Simulation summary

| crystal | symmetry | functional | largest spin moment on one atom [μB] |
|---|---|---|---|
| BaSrCrO4 | P21/m | r²SCAN | 1.556 |